Simulation summary

Within vdW-DF, Ti3PtSi4 (space group Pm, no. 6) is found to have a N(E) within ~0.2 eV of EF of 0.622 states/eV per atom.
Within WC, TiTa3NbC5 (space group Imm2, no. 44) (+1.5% [001] uniaxial strain, lateral dimensions fixed) is found to have a N(E) within ~0.2 eV of EF of 0.317 states/eV per atom.
copper germanide (space group Pmmn, no. 59) (in the Cu3Sn lattice) was studied in PBEsol, where its N(E) within ~0.2 eV of EF equals 0.311 states/eV per atom.
cubic Laves phase YRh2 ((001) in-plane biaxial strain of -0.75%) was studied in PBEsol (remark: doubtful: the k-mesh, or the interpolation on it, may be too coarse), where its N(E) within ~0.2 eV of EF equals 0.553 states/eV per atom.
Within AM05, RuMoN2 (space group P3m1, no. 156) is found to have a N(E) within ~0.2 eV of EF of 0.660 states/eV per atom.
Si5CGe4 (space group R3m) (-1% uniaxial strain along [0001]) was studied in MS2, where its N(E) within ~0.2 eV of EF equals 0.039 states/eV per atom.
Ni2AgCuAl2 (space group Amm2, no. 38) was studied in PBEsol, where its N(E) within ~0.2 eV of EF equals 0.376 states/eV per atom.
Sc3BPb (space group Pm-3m, no. 221) (strained +1.5% in shear between [110] and [001]) was studied in PW91, where its N(E) within ~0.2 eV of EF equals 0.272 states/eV per atom.
Hf3TiN4 (space group Cmmm, no. 65) ((100) in-plane biaxial strain of +2%) was studied in r2SCAN, where its N(E) within ~0.2 eV of EF equals 0.358 states/eV per atom, its elastic strain energy equals 14.52 meV atom⁻¹ and its mean biaxial stress (tension positive) equals 10.54 GPa.
Within PBEsol, germanium ditelluride (space group P4_2/mnm, no. 136) is found to have a N(E) within ~0.2 eV of EF of 0.926 states/eV per atom.
Within r2SCAN+rVV10, Bi2RuFeO6 (space group R3, no. 146) is found to have a N(E) within ~0.2 eV of EF of 0.590 states/eV per atom, a spin polarisation in the vicinity of the Fermi level of 1.63 % and a maximum local spin moment of 3.925 μ_B.
HfWCo (space group Fmmm, no. 69) ((100) in-plane biaxial strain of -1.5%) was studied in PBEsol, where its N(E) within ~0.2 eV of EF equals 0.819 states/eV per atom and its mean biaxial stress (tension positive) equals -6.456 GPa.
Within WC, rocksalt silver fluoride ((001) in-plane biaxial strain of +0.75%) (remark: doubtful) is found to have a N(E) within ~0.2 eV of EF of 0.187 states/eV per atom.
Within WC, AgCuZn2 (space group P4/mmm, no. 123) is found to have a N(E) within ~0.2 eV of EF of 0.256 states/eV per atom and an average Fermi velocity of 11.93 10⁵ m/s.
TaSi4C4Sn (space group R3m) was studied in rev-vdW-DF2, where its N(E) within ~0.2 eV of EF equals 0.346 states/eV per atom.
Within WC, TiAl3 (space group I4/mmm) (on the lattice of CuAl3) is found to have a N(E) within ~0.2 eV of EF of 0.646 states/eV per atom and an average Fermi velocity of 3.357 10⁵ m/s.